Simulation summary

Crystal  Space group  Case  Functional  Remark  Result
orthorhombic perovskite strontium tin oxide  Pnma, #62  -  r2SCAN meta-GGA  doubtful  orientationally averaged effective hole mass (harmonic average) 1.877 m0
Ag1 Cr1 K1 O4  I-4, #82  -  HSE06 hybrid DFT  doubtful  orientationally averaged effective hole mass (harmonic average) 5.395 m0
rock salt cadmium monoxide  -  (001) plane strained biaxially by +0.8%  optB88-vdW  -  electronic DOS in a window of about ±0.2 eV centered on the Fermi energy 0.216 states/eV per atom; Fermi-surface average of v$_{F}$ 2.155 10⁵ m/s
BaGa2In2O7  R32  -  vdW-DF-cx  doubtful  orientationally averaged effective hole mass (harmonic average) 6.401 m0
Fe1 Ni1 Pt2  P4/mmm, #123  -  PET-OMat-S (machine-learned potential)  -  E$_{form}$ -0.18 eV/atom
NiAs-type VS  P63/mmc  at 10 GPa  r2SCAN meta-GGA  -  computed VBM–CBM gap 0.00 eV
Ta2Mo5  I4/mmm  -  DFT (PBEsol)  -  min. optical phonon freq. at Γ (imag. as negative) 75.91 cm^-1
As1 Co1 Cu1  F-43m, #216  -  HSE06 hybrid DFT  doubtful: it includes the strain energy of another functional's geometry  E$_{form}$ 0.29 eV/atom